Simulation summary

cubic CaF2 [Fm-3m], substitutional La impurity at the Ca site complexed with H in an interstitial position, charge 0, atom: F with 3 Ca at 2.26 to 2.39 Å and 1 La at 2.40 Å, 2.4 Å from the defect | PBEsol ΔSCF on r2SCAN geometries (remark: such values missed their lab check, which had only other elements) | F 1s BE shift vs. pristine crystal 0.24 eV
bare (111)-oriented palladium surface, F atom (bonded to 3 Pd of the surface; one of 2 alike) of reacted F2 (split into 2 × F (on Pd)), adsorption density 0.95 nm⁻² | r2SCAN ΔSCF on r2SCAN+rVV10 geometries (remark: not checked against measurements; other products may be lower) | F 1s XPS BE shift (ref. F bonded to F in F2 gas, adsorbate-free surface WF added) -9.48 eV | initial-state contribution to the F 1s core-level shift relative to F bonded to F in gas-phase F2 (work function of the adsorbate-free surface added) -3.91 eV | core-hole relaxation part of the work-function-corrected ΔE_B(F 1s) w.r.t. F bound to a neighbouring F in gas-phase F2 (adsorbate-free surface's φ added) -5.57 eV
4H-SiC, substitutional F impurity at the C site complexed with a Si-on-C antisite defect, 4H polytype, charge -1, on the C site with 4 Si at 1.89 Å, atom: F with 1 Si at 1.60 Å, part of the defect | HSE06 ΔSCF on r2SCAN geometries (remark: such values missed their lab check, which had only other elements) | ΔE_B(F 1s) relative to F_C (q = +1) -2.04 eV
bare (110)-oriented molybdenum surface, F atom (bonded to C; one of 3 alike) of intact adsorbed hexafluorobutadiene, adsorption density 0.89 nm⁻² | PBEsol ΔSCF on r2SCAN+rVV10 geometries (remark: not checked against measurements; at best metastable, as a reacted form is lower) | ΔE_B(F 1s) + Φ(adsorbate-free surface), relative to the average over 3 F bonded to C in gaseous C4F6 -3.65 eV
hydroxylated h-La2O3(0001) with 10.0 OH nm⁻², F atom (bonded to C; one of 6 alike) of intact adsorbed hexafluoroacetylacetone (enol), adsorption density 0.83 nm⁻² | PBEsol ΔSCF on r2SCAN+rVV10 geometries (remark: not checked against measurements; one of several forms of this termination; the surface is metastable, as it has a lower form; a bond of the surface opens; a little less sure, as it converged slowly) | F 1s chemical shift relative to F bonded to C in gas-phase Hhfac, mean over 6 alike atoms -2.46 eV
hydroxylated α-Al2O3(0001) surface with 15.3 bridging OH groups per nm², F atom (in a molecule with no bond to the surface; bonded to Cl) of intact adsorbed ClF3, adsorption density 0.73 nm⁻² | r2SCAN ΔSCF on r2SCAN+rVV10 geometries (remark: not checked against measurements; less sure, as electrons probably drifted into a level that the hole pulls down; a charge-transfer final state, so the main line may lie higher) | ΔBE(F 1s) vs. F bonded to Cl at 1.61 Å in ClF3(g) -5.18 eV | final-state (screening) part of the F 1s shift (relative to F bonded to Cl in gaseous ClF3, 1.61 Å from its heavy neighbour) -2.59 eV
Si(100)-(2×1), with one OH and one H on each dimer, and every OH on the same side of the row, F atom (in a molecule with no bond to the surface; bonded to C; one of 3 alike) of intact adsorbed CF3COOH, coverage 0.85 per nm² | HSE06 ΔSCF on r2SCAN+rVV10 geometries (remark: not checked against measurements; the surface is metastable, as it has a lower form; at best metastable, as a reacted form is lower) | ΔBE(F 1s) vs. F bonded to C in CF3COOH(g) -1.41 eV
bare (110)-oriented tungsten surface, F atom (in CF; bonded to C) of reacted CF2 (split into CF (on W) and F (on W)), adsorption density 0.88 nm⁻² | PBEsol ΔSCF on r2SCAN+rVV10 geometries (remark: not checked against measurements; other products may be lower) | ΔBE(F 1s) vs. F bonded to C in CF2(g) (adsorbate-free surface work function Φ added) -5.39 eV
bare monoclinic-phase HfO2 (-111) substrate, F atom (in F4Ta; bonded to Ta, and to Hf of the surface; F-Ta 2.00 Å, F-surface Hf 2.20 Å) of reacted TaF5 (split into F4Ta (on Hf and O) and F (on Hf)), adsorption density 0.76 nm⁻² | PBEsol ΔSCF on r2SCAN+rVV10 geometries (remark: not checked against measurements; other products may be lower) | F 1s binding energy shift with respect to the mean F bonded to Ta in the free TaF5 molecule (5 atoms) -2.38 eV
clean AlN(10-10), F atom (bonded to B) of intact adsorbed BF3, adsorption density 1.08 nm⁻² | HSE06 ΔSCF on r2SCAN+rVV10 geometries (remark: not checked against measurements; at best metastable, as a reacted form is lower; a bond of the surface opens) | ΔBE(F 1s) vs. F bonded to B in BF3(g) -3.87 eV
bare (111)-oriented aluminum surface, F atom (in C4F4; bonded to C; one of 4 alike) of reacted hexafluorobutadiene (split into 2 × F (on Al) and C4F4 (on Al)), adsorption density 0.91 nm⁻² | PBEsol ΔSCF on r2SCAN+rVV10 geometries (remark: not checked against measurements; other products may be lower) | core-level F 1s binding-energy shift (relative to F bonded to C in gaseous C4F6, a weighted mean over 6 such atoms, after adding the adsorbate-free surface's work function) -4.64 eV
rhombohedral AlLaO3 [R-3c], substitutional Ca impurity at the La site complexed with a substitutional F impurity at the O site, charge 0, atom: F with 2 Al at 2.01 to 2.02 Å, 1 Ca at 2.51 Å and 3 La at 2.75 to 3.02 Å, part of the defect | r2SCAN ΔSCF (remark: such values missed their lab check, which had only other elements) | ΔE_B(F 1s) relative to F_O (q = +1) -0.27 eV | F 1s initial-state CLS vs. F_O (q = +1) -0.33 eV | core-hole screening contribution to the F 1s binding-energy shift with respect to substitutional F_O with charge +1 0.06 eV
diamond-cubic Ge [Fd-3m], substitutional S dopant complexed with F in an interstitial position, at the measured lattice, charge +1, atom: F with 1 Ge at 1.90 Å, part of the defect | HSE06 ΔSCF on r2SCAN geometries (remark: such values missed their lab check, which had only other elements; one k-point can split like atoms by about 0.3 eV) | ΔE_B(F 1s) relative to F_i (q = -1) 1.94 eV
wurtzite GaN [P63mc], substitutional Ca impurity at the Ga site complexed with a substitutional F impurity at the N site, charge -1, atom: F with 2 Ga at 1.88 to 2.11 Å and 1 Ca at 2.14 Å, part of the defect | PBEsol ΔSCF on r2SCAN geometries (remark: such values missed their lab check, which had only other elements) | ΔE_B(F 1s) relative to F_N (q = +2) -2.22 eV
clean RuAl(110), F atom (bonded to Al and 2 Ru of the surface) of reacted SF4 (split into FS (on Ru), F (on Al) and 2 × F (on Al and Ru)), adsorption density 1.00 nm⁻² | PBEsol ΔSCF on r2SCAN+rVV10 geometries (remark: not checked against measurements; other products may be lower) | ΔE_B(F 1s) + Φ(adsorbate-free surface), relative to the average over 4 F bonded to S in gaseous SF4 -4.78 eV
bare monoclinic ZrO2(-111), F atom (bonded to Zr of the surface) of the adsorbed product of the step WF5* → WF4* + F* (earlier: WF6 dissociates at its bond to F), coverage 0.75 per nm² | r2SCAN ΔSCF on r2SCAN+rVV10 geometries (remark: not checked against measurements; the product may have lower forms) | ΔBE(F 1s) vs. F bonded to W in WF6(g) -4.66 eV | F 1s binding-energy shift excluding final-state relaxation, relative to F bound to W in gaseous WF6 -3.21 eV | screening contribution to the F 1s binding energy shift with respect to F bound to W in gaseous WF6 -1.45 eV
α-cristobalite SiO2(101) with 4.9 single silanols per nm², F atom (in F4W; bonded to W; accepting an H bond from O; one of 2 alike) of the adsorbed product of the step O-H* + O-WF5* → (O)2WF4* + HF (earlier: WF6 binds at O-H and loses F as HF), coverage 0.61 per nm² | r2SCAN ΔSCF on r2SCAN+rVV10 geometries (remark: not checked against measurements; the product may have lower forms; less sure, as electrons probably drifted into a level that the hole pulls down) | ΔBE(F 1s) vs. F bonded to W in WF6(g) -1.50 eV | screening contribution to the F 1s binding energy shift with respect to F bound to W in gaseous WF6 -0.95 eV
bare (111)-oriented iridium surface, F atom (bonded to C; one of 6 alike) of intact adsorbed hexafluoroacetylacetone (enol), adsorption density 0.98 nm⁻² | PBEsol ΔSCF on r2SCAN+rVV10 geometries (remark: not checked against measurements) | core-level F 1s binding-energy shift (relative to F bonded to C in gaseous Hhfac, a mean over 6 such atoms, after adding the adsorbate-free surface's work function) -1.94 eV
a-InGaZnO4 functionalized with OH at 6.9 groups/nm², F atom (in F4Mo; bonded to Mo) of the adsorbed product of the step O-H* + O-MoF5* → (O)2MoF4* + HF (earlier: MoF6 binds at O-H and loses F as HF), adsorption density 0.86 nm⁻² | PBEsol ΔSCF on r2SCAN+rVV10 geometries (remark: not checked against measurements; one small patch, and a learned potential made the glass; the surface is metastable, as it has a lower form; the product may have lower forms) | ΔBE(F 1s) vs. F bonded to Mo in MoF6(g) -2.73 eV
bare (111)-oriented platinum surface, F atom (bonded to Pt of the surface; one of 2 alike) of reacted NF3 (split into FN (on Pt) and 2 × F (on Pt)), adsorption density 0.94 nm⁻² | PBEsol ΔSCF on r2SCAN+rVV10 geometries (remark: not checked against measurements; other products may be lower) | ΔBE(F 1s) vs. F bonded to N in NF3(g) (adsorbate-free surface work function Φ added) -7.42 eV
bare Co(0001), F atom (bonded to 3 Co of the surface) of adsorbed atomic F, coverage 1.19 per nm² | RPBE ΔSCF on r2SCAN+rVV10 geometries (remark: not checked against measurements) | ΔBE(F 1s) vs. F bonded to H in HF(g) (adsorbate-free surface work function Φ added) -5.76 eV
0.25 ML O(hcp)/Ru(0001)-(2×2), F atom (bonded to 2 Ru of the surface) of the adsorbed product of the step WF6 → WF5* + F*, adsorption density 0.99 nm⁻² | RPBE ΔSCF on r2SCAN+rVV10 geometries (remark: not checked against measurements; the product may have lower forms) | ΔBE(F 1s) vs. F bonded to W in WF6(g) (adsorbate-free surface work function Φ added) -5.28 eV
bare (110)-oriented tantalum surface, F atom (bonded to 3 Ta of the surface; one of 4 alike) of reacted hexafluorobutadiene (split into 4 × F (on Ta) and C4F2 (on Ta)), adsorption density 0.81 nm⁻² | PBEsol ΔSCF on r2SCAN+rVV10 geometries (remark: not checked against measurements; other products may be lower) | core-level F 1s binding-energy shift (relative to F bonded to C in gaseous C4F6, a weighted mean over 6 such atoms, after adding the adsorbate-free surface's work function) -4.23 eV
bare (111)-oriented copper surface, F atom (bonded to Ga) of intact adsorbed GaF3, adsorption density 1.14 nm⁻² | r2SCAN ΔSCF on r2SCAN+rVV10 geometries (remark: not checked against measurements) | ΔBE(F 1s) vs. F bonded to Ga in GaF3(g) (adsorbate-free surface work function Φ added) -4.77 eV | F 1s BE shift, initial-state part (adsorbate-free surface WF added, reference: F bonded to Ga in gas-phase GaF3) -2.19 eV | electronic relaxation part of the work-function-corrected fluorine 1s XPS shift vs. F attached to Ga in GaF3 vapour (Φ of the adsorbate-free surface added) -2.58 eV